[r2SCAN] Ba2MoW5Se6 (space group Pm): ΔE_mix vs. P63/m BaMo3Se3 and P63/m BaW3Se3 = -0.860 meV/atom